{"formula": "In interstitial in amorphous SiOCN with an H content of 11%", "case": "+1 charge state, average over supercells", "xc": "PBEsol on r2SCAN geometries", "remark": "not checked against measurements; the glass is a bond-switching model", "overall barrier to travel 10 Å from the most stable position [eV]": 1.17}
{"formula": "clean InN(10-10) surface", "case": "reaction Sc (adatom) + In (top layer) → Sc (top layer) + In (adatom) (an adatom's exchange into the top layer), 1.61 nm² slab cell", "xc": "transition-state theory on r2SCAN+rVV10", "remark": "not checked against measurements", "base-10 logarithm of the barrier-crossing rate constant in s⁻¹ at 400 °C": 11.0, "base-10 logarithm of the barrier-crossing rate constant in s⁻¹ at 550 °C": 11.4, "base-10 logarithm of the barrier-crossing rate constant in s⁻¹ at 700 °C": 11.6}
{"formula": "single H2O inserted into amorphous In-Ga-Zn oxide (3:1:1 cation ratio) as an intact molecule or an OH pair", "case": "at a site beside a void where it rests at charge 0 as two hydroxyls, with O bonded to In at 2.15 Å, In at 2.19 Å, In at 2.23 Å, and O bonded to Ga at 2.14 Å, In at 2.25 Å, In at 2.32 Å", "xc": "DD-PBE0", "remark": "a learned potential made the glass; not checked against measurements, and a related check on crystals missed; one site in one model", "energy of two hydroxyls relative to the intact molecule [eV]": -0.77}
{"formula": "BOCH(CH2N(CH3)2)(CH3) adsorbed on Ni(111)", "xc": "rev-vdW-DF2", "shortest B-Ni distance (adsorbate B, surface Ni) [Å]": 1.96, "shortest N-Ni distance (adsorbate N, surface Ni) [Å]": 2.19, "B–O bond distance in the adsorbate [Å]": 1.35, "O–C bond distance in the adsorbate [Å]": 1.46, "max. C-C bond length (adsorbate) [Å]": 1.54, "longest C-N bond length in the adsorbate [Å]": 1.49}
{"formula": "amorphous indium gallium zinc oxide with an atomic ratio of In:Ga:Zn = 5:1:6", "case": "O atom (bonded to 2 In and 1 Zn; to 2 In and 2 Zn without the defect; 2.74 Å from the defect) at an O vacancy (charge +2; the missing O was bonded to 2 In and 1 Zn; nearest metals Zn at 2.1 Å, In at 2.4 Å, In at 2.4 Å, Zn at 3.0 Å and In at 3.3 Å)", "xc": "r²SCAN", "remark": "such values missed their lab check; a learned potential made the glass; includes a lasting rearrangement of the glass", "¹⁷O QCC (C_Q) [MHz]": 4.74, "asymmetry parameter of the nuclear quadrupole interaction": 0.54}
{"formula": "4H-SiC", "sg": "P63mc", "case": "Sc on Si's site, on the quasi-cubic site of Si, net spin 1 μB at charge 0 and 0 μB at charge -1", "xc": "HISS", "remark": "such values missed their lab check", "relaxation energy in charge state 0, from the equilibrium geometry of charge state -1 [eV]": 0.48, "mean number of phonons emitted (Huang–Rhys factor) on relaxing in charge state 0 from the charge -1 geometry": 8.0, "1D effective phonon energy ħΩ, charge 0, 0/-1 CCD [meV]": 54, "relaxation energy in charge state -1, from the equilibrium geometry of charge state 0 [eV]": 0.53, "mean number of phonons emitted (Huang–Rhys factor) on relaxing in charge state -1 from the charge 0 geometry": 8.6, "1D effective phonon energy ħΩ, charge -1, 0/-1 CCD [meV]": 56}
{"formula": "Os2Al3", "sg": "I4/mmm, No. 139", "xc": "PBEsol", "remark": "not checked against measurements", "total Fermi surface area, summed over both spins [Å⁻²]": 20.3, "average Fermi velocity [×10⁵ m/s]": 5.98, "electronic density of states at the Fermi energy, N(EF) [states/(eV atom)]": 0.340}
{"formula": "rutile GeO2", "sg": "P42/mnm", "case": "Co on Ge's site", "xc": "DD-RSH-CAM", "remark": "this charge state isn't settled", "r_min(Co–O), charge state q = +1 [Å]": 1.89, "off-center displacement of Co (charge state +1) [Å]": 0.18, "r_min(Co–O), charge state q = -1 [Å]": 1.95, "off-center displacement of Co (charge state -1) [Å]": 0.00, "r_min(Co–O), charge state q = -2 [Å]": 2.02, "off-center displacement of Co (charge state -2) [Å]": 0.00}
{"formula": "amorphous InGaZnO4 (cooled at 270 K/ps)", "case": "O atom (bonded to 2 In and 1 Ga; 3.22 Å from the defect) at an O vacancy (charge 0; the missing O was bonded to 2 In and 1 Ga; nearest metals Ga at 1.6 Å, In at 1.7 Å, In at 2.5 Å, In at 3.5 Å and In at 3.5 Å)", "xc": "LAK on r2SCAN geometries", "remark": "such values missed their lab check; a learned potential made the glass; the sign means little, as η is near 1", "¹⁷O QCC (C_Q) [MHz]": 5.88}
{"formula": "two-atom system of uncharged Li and Y in free space", "case": "head-on impact, CM-frame energies, lowest electronic state obtained", "xc": "scalar-relativistic ωB97M-V", "remark": "not checked against measurements", "minimum internuclear distance at a collision energy of 1 eV [Å]": 1.986, "minimum internuclear distance at a collision energy of 3 eV [Å]": 1.645, "minimum internuclear distance at a collision energy of 10 eV [Å]": 1.302, "minimum internuclear distance at a collision energy of 30 eV [Å]": 1.023, "minimum internuclear distance at a collision energy of 100 eV [Å]": 0.724, "minimum internuclear distance at a collision energy of 300 eV [Å]": 0.501}
{"formula": "sinoite (Si2N2O)", "case": "silicon-site chromium, most favourable atomic arrangement for each defect charge", "xc": "DD-r2SCAN", "remark": "not checked against measurements", "defect relaxation volume for q = 0 [Å3]": 5.2}
{"formula": "initially bare monoclinic HfO2(-111), then modified (O replaced by 2 F: 5.3 per nm²)", "case": "recoil ejection of HfF from the surface, kick along the outward normal to the group HfF as a whole, which has 3 Hf-O and 4 Hf-F bonds to the surface and whose Hf lies 1.86 Å below the highest atom, 1.31 nm² cell at 0 K", "xc": "PBEsol on r2SCAN geometries", "remark": "not checked against measurements", "frozen-geometry removal energy E_rem of neutral HfF [eV]": 20.13}
{"formula": "gaseous NiCp", "case": "name: (cyclopentadienyl)nickel", "xc": "r2SCAN-D4//ωB97X-D3(BJ)", "remark": "not checked against measurements; a ground state's spin is unsure", "adiabatic electron affinity (AEA) [eV]": 0.90, "vertical electron detachment energy of the anion [eV]": 1.09}
{"formula": "Al at the [1-10]-tilt Σ3 (112) coherent twin boundary in body-centered cubic Mo", "case": "replacing Mo, 1.37 solute atoms per nm²", "xc": "r²SCAN", "remark": "the solute's site lies off the boundary plane", "d_min(Al-Mo) [Å]": 2.70, "Bader charge of the Al solute [e]": 1.00, "change in grain boundary normal expansion with respect to the clean boundary [Å]": -0.01}
{"formula": "fragmentation of WCl into tungsten and chlorine atoms in the vapor phase", "xc": "ωB97M-V//ωB97X-D3(BJ)", "remark": "not checked against measurements; a ground state's spin is unsure", "BDE(0 K) [eV]": 4.28}
{"formula": "a 6-atom Ru cluster on Ru(0001)", "case": "lowest form found, unreacted with the surface", "xc": "RPBE", "remark": "the same calculation in r2SCAN+rVV10 missed its lab check", "energy gain per atom on clustering of isolated adatoms (positive if clustering is favourable) [eV]": 0.48, "E_(N−1) + E1 − EN (adsorbed clusters and isolated adatom) [eV]": 0.82, "energy per atom relative to the bulk metal [eV]": 0.71, "binding energy per atom relative to free atoms (positive = bound) [eV]": 5.27, "reaction energy for dissociation into adsorbed fragments of 3 and 3 atoms [eV]": 1.09}
{"formula": "Hf-doped wurtzite GaN with Hf on 6.25% of cation sites and charge-compensating vacancies on 2.08% of cation sites", "case": "zero stress, one Ga44Hf3N48 special quasirandom structure (SQS)", "xc": "r2SCAN+rVV10", "remark": "this method missed its lab check", "ε∞ perpendicular to c": 5.50, "optical dielectric constant along the c-axis": 5.67}
{"formula": "amorphous indium gallium zinc oxide with an atomic ratio of In:Ga:Zn = 10:1:1", "case": "O atom (bonded to 3 In; 3.31 Å from the defect) at an O vacancy holding two H (charge +2; as one H on metal and a hydroxyl; the missing O was bonded to 3 In; nearest metals In at 1.8 Å, In at 2.3 Å, In at 2.3 Å, In at 3.2 Å and In at 3.6 Å)", "xc": "r²SCAN", "remark": "not checked against measurements; a learned potential made the glass; without the cell's charged background, about 0.2 eV higher per unit of positive charge; with the core hole its sign may differ", "O 1s XPS binding energy shift (initial-state approximation) referenced to the mean of all O sites in the defect-free film [eV]": 0.13, "defect-induced initial-state shift in the O 1s binding energy of the same atom [eV]": 0.13}
{"formula": "H-terminated Si(001)-(2×1) except at the reaction site", "case": "reaction SbH3(g) → SbH2* + H* (dissociative adsorption) at the two atoms of one dimer (bare Si and bare Si), 2.36 nm² slab cell", "xc": "transition-state theory on RPBE//r2SCAN+rVV10", "remark": "r2SCAN+rVV10 missed its lab check on barriers", "log10 r (r in s⁻¹ per free site), from the gas phase at 1 Torr and 400 °C": 0.9, "log10 r (r in s⁻¹ per free site), from the gas phase at 1 Torr and 600 °C": 1.4, "log10 r (r in s⁻¹ per free site), from the gas phase at 1 Torr and 800 °C": 1.7, "log10 r (r in s⁻¹ per free site), from the gas phase at 1 Torr and 1000 °C": 2.0, "log10 k (s⁻¹) for barrier crossing from the adsorbed state, 400 °C": 10.0}
{"formula": "clean (110) facet of W", "case": "MoCl5 adsorbed on a full inhibitor layer of p-toluidine (bound by toluidine → C7H8N* + ½ H2; 2.0 per nm²), 1.48 nm² supercell, gas pressure 10 Pa", "xc": "transition-state theory on optB88-vdW//r2SCAN+rVV10", "remark": "not checked against measurements; each molecule is taken to wait as the bound ion; the adsorbed precursor is ionized, so this holds only at about one per cell; with estimated vibrations", "log10 of the equilibrium fractional coverage of the molecular (non-dissociated) precursor state at 400 °C, ignoring its reactions": 0.0}
{"formula": "Sr-doped polar orthorhombic HfO2 (Pca2₁) with Sr on 6.25% of cation sites, compensating vacancies on 3.12% of O sites, and the dopants filling adjacent cation planes normal to b in turn", "case": "Hf30Sr2O62 supercell, cell shape and volume relaxed to zero stress", "xc": "r2SCAN+rVV10", "effective coordination number of strontium": 6.9, "mean bond length at Sr sites [Å]": 2.476, "effective coordination number of hafnium": 6.5, "mean bond length at Hf sites [Å]": 2.122, "effective coordination number of oxygen": 3.3, "mean bond length at O sites [Å]": 2.124}
{"formula": "Σ33 (714)[11-2] symmetric tilt grain boundary in rock-salt TiN", "xc": "r2SCAN + Landauer transport", "remark": "this method missed its lab check on pure metals' clean boundaries; may not be converged", "specific resistance [fΩ m²]": 1.17, "mean probability of electron backscattering at the interface [%]": 59.3, "ballistic Landauer conductance per unit area [×10¹⁵ S/m²]": 0.5064}
{"formula": "amorphous Si3N4, surface groups: 4.3 NH2/nm² + 4.3 NH/nm²", "case": "inhibitor layer of isopropanol (bound by iPrOH → C3H7O* + H*, opening a bond of the surface), lateral cell area: 1.16 nm²", "xc": "rev-vdW-DF2//r2SCAN+rVV10", "remark": "r2SCAN+rVV10 missed its lab check on layers' densities and losses; one more molecule would fit; one patch of a glass that a learned potential made; sensitive to the site; the slab has a lower form; this layer may not form", "number of molecules per unit area at saturation (until sites run out or further molecules gain over 0.8 eV less than the first) [molecules per nm²]": 1.7}
{"formula": "elementary step CH3CH2I* + * → CH2CH2I* + H* on Rh(111)", "xc": "harmonic transition-state theory on RPBE//rev-vdW-DF2", "remark": "a reactant or product has no intact minimum; further bonds break past the saddle", "base-10 logarithm of the forward reaction rate constant in s⁻¹ at 200 °C": 11.1, "base-10 logarithm of the forward reaction rate constant in s⁻¹ at 300 °C": 11.4, "base-10 logarithm of the forward reaction rate constant in s⁻¹ at 400 °C": 11.7, "log10 of the reactive sticking coefficient at 300 °C": -2.4}
{"formula": "gas-phase reaction Ru(EtCp)Et(CO)2 + NH3 → RuEt(NH2)(CO)2 + EtCpH", "xc": "transition-state theory on ωB97M-V//PBE0-D3(BJ)", "remark": "not checked against measurements; the saddle lies below the separated products; the barrier from the reactants' complex may be much higher", "lg(k′/s⁻¹) at 200 °C and 100 Pa coreactant partial pressure, pseudo-first-order": -16.4, "lg(k′/s⁻¹) at 300 °C and 100 Pa coreactant partial pressure, pseudo-first-order": -13.2, "lg(k′/s⁻¹) at 400 °C and 100 Pa coreactant partial pressure, pseudo-first-order": -10.9}
{"formula": "Os monovacancy on the Al termination of CsCl-type OsAl(111)", "case": "ideal bulk truncation, energetically most favorable termination", "xc": "r²SCAN", "remark": "this method missed its lab check on pure metals' adatoms; may depend on the cell's size; uses lower magnetic states in which it wasn't relaxed; this ideal face wouldn't be stable in equilibrium", "hopping barrier [eV]": 2.12}
{"formula": "elementary step Al(N(CH3)2)2F* → Al(N(CH3)2)2* + F* over the Al–Ir-terminated (110) surface of IrAl", "xc": "r2SCAN+rVV10//rev-vdW-DF2", "remark": "the same calculation in rev-vdW-DF2 missed its lab check", "activation energy (Ea) relative to the adsorbed reactant state [eV]": 1.16, "transition-state energy relative to the gas-phase reactant [eV]": -2.05}
{"formula": "InP", "case": "indium-site germanium, charge state +1, free-carrier scattering neglected", "xc": "PBEsol (partly with r2SCAN force constants) + T-matrix and Boltzmann transport", "remark": "the same calculation in r2SCAN missed its lab check on dopants that give free carriers; the defect's scattering is probably a little low", "lattice thermal conductivity (LTC) with 1 × 10^17 defects/cm^3 at room temperature [W/m·K]": 51.1, "300 K lattice thermal conductivity at a defect density of 1E18 cm-3 [W/m·K]": 50.6, "lattice thermal conductivity (LTC) with 1 × 10^19 defects/cm^3 at room temperature [W/m·K]": 46.5, "lattice thermal conductivity at room temperature for a defect concentration of 1 × 10²⁰ cm⁻³ [W/m·K]": 30.7, "κph (T = 300 K, n_def = 1 × 10²¹ cm⁻³) [W/m·K]": 14.5}
{"formula": "polar Pca2₁ phase of ZrO2 with 6.25 cat.% Sc and compensating vacancies on 1.56% of O sites", "case": "(111) film, +2% biaxial strain, one Zr30Sc2O63 SQS", "xc": "LDA", "remark": "not checked against measurements", "lattice parameter a [Å]": 5.239, "b lattice parameter [Å]": 5.050, "c-axis length [Å]": 5.078}
{"formula": "the reaction AlH3Cl* + Cu* → AlH2Cl* + CuH* on Al-terminated θ-CuAl2(001)", "xc": "r2SCAN+rVV10//rev-vdW-DF2", "remark": "the same calculation in rev-vdW-DF2 missed its lab check; the surface itself rearranges; the saddle has no imaginary mode on a rigid slab", "transition-state energy relative to the separately adsorbed reactants [eV]": 0.38}
{"formula": "one bismuth atom on an unsupported 1H-MoSe2 monolayer with two neighbouring columns of selenium removed", "xc": "rev-vdW-DF2 on r2SCAN+rVV10 geometries", "remark": "not checked against measurements; leaving the opening costs more", "penetration barrier through the sheet from the landing site [eV]": 2.04}
{"formula": "Dy2O3", "sg": "Ia-3, No. 206", "case": "dysprosium-site zirconium, Wyckoff 8a site with 6 O neighbours, mean distance 2.28 Å, chemical potentials set to the elemental phases", "xc": "r2SCAN with HSE06 band edges", "remark": "the guest's 4f shell is frozen; not checked against measurements", "defect formation energy at mid-gap [eV]": -0.80, "equilibrium charge state for a mid-gap Fermi level [e]": 1}